{"compound": "Al9Pd2Sr3", "space_group": "Immm", "method": "DFT-PBEsol", "density of states within about 0.4 eV of the Fermi level [states/eV per atom]": 0.409, "shear modulus (Hill average) [GPa]": 45.84, "Young's modulus (Hill average) [GPa]": 108.4, "Poisson's ratio (Hill average)": 0.182}
{"compound": "NbCuK2Se4", "space_group": "Fddd", "system": "(010) facet, slab thickness = 13.4 Å", "method": "DFT-PBEsol", "ionization potential [eV]": 4.60}
{"compound": "MoNiO4", "space_group": "Cmcm", "system": "(110) facet, slab thickness = 4.7 Å", "method": "DFT-PBEsol", "largest spin moment on one atom [μB]": 1.475}
{"compound": "GaFeV3Se8", "space_group": "R3m", "system": "neutral missing vanadium atom (Va_V), supercell of 26 atoms", "method": "OFR2", "remark": "doubtful: the cells may differ in a second way, such as a distortion that only some of them made, so their differences needn't come from the stated change", "density of states within about 0.4 eV of the Fermi level [states/eV per atom]": 0.432, "spin polarisation near the Fermi level [%]": 17.48, "net spin moment of the cell [μB]": 10.93, "largest spin moment on one atom [μB]": 2.406}
{"compound": "MgHf2Ni2", "space_group": "P4/mbm", "system": "(100) surface, 3.6 Å film", "method": "DFT (r2SCAN)", "density of states within about 0.2 eV of the Fermi level [states/eV per atom]": 0.815}
{"compound": "Ge5SnSiC", "space_group": "Cm", "method": "PET-MAD-S 1.6 (machine-learned potential)", "energy of mixing from Ge5Si2C and Ge5Sn2C in the Cmm2 structure [meV/atom]": 16.47}
{"compound": "SnTeS4", "system": "two-dimensional structure", "method": "rev-vdW-DF2", "ionization potential [eV]": 6.21}
{"compound": "CrAsO4", "space_group": "Pnma", "method": "PBEsol+U", "largest spin moment on one atom [μB]": 2.869}
{"compound": "SnSb4Se7", "space_group": "P2_1/m", "system": "neutral interstitial helium (He_i), supercell of 48 atoms", "method": "optPBE-vdW", "calculated widest gap near the Fermi level [eV]": 0.321, "calculated gap between filled and empty levels [eV]": 0.321}
{"compound": "Ta3W3C2N4", "space_group": "P3m1", "system": "Cl substituting for N (site 3 of 4), 1 in 16", "method": "rev-vdW-DF2", "density of states within about 0.4 eV of the Fermi level [states/eV per atom]": 0.244}
{"compound": "CsCO3", "space_group": "R-3c", "method": "r2SCAN+D3(BJ)", "energy of formation [eV per atom]": -1.44}
{"compound": "AlIn5As2Sb4", "space_group": "Pm", "system": "neutral indium antisite on the antimony site (In_Sb) (site 1 of 4), supercell of 24 atoms", "method": "DFT (r2SCAN)", "mean outward shift of the defect site's first shell of neighbours [Å]": 0.004, "largest shift of a host atom [Å]": 0.105}